Computed values

| Crystal | Symmetry | Case | Functional | Remark | Net moment [μB per atom] |
|---|---|---|---|---|---|
| Co5Ge2Si3 | P4/mmm | at 8 GPa | DFT (PBE) | - | 0.29 |
| layered lithium nickelate | R-3m, rhombohedral | ε_biax = -0.75% in the (0001) plane | DFT (PBEsol) | - | 0.25 |
| orthorhombic Ge5 Mn3 Y2 | Ibam, orthorhombic | - | DFT (PBE) | - | 0.08 |
| Heusler MnNi2Ge | - | 5 GPa | DFT-LDA | - | 0.90 |
| tetragonal Eu2 Se3 Zn1 | I4/mmm, tetragonal | - | DFT (PBE) | - | 2.25 |
| rhombohedral Fe6 Se5 Te1 | R3, rhombohedral | 8 GPa | RPBE | - | 0.00 |
| Se4 Sn1 V1 | - | atomically thin sheet, uniaxial strain εyy = -1%, y in-plane and ⊥ shortest lattice vector | DFT (PBE) | doubtful | 0.13 |
| orthorhombic O8 Ti1 V1 W2 | Immm, orthorhombic | ε_biax = +1.2% in the (001) plane | DFT (PBE) | not the ground state; doubtful | 0.21 |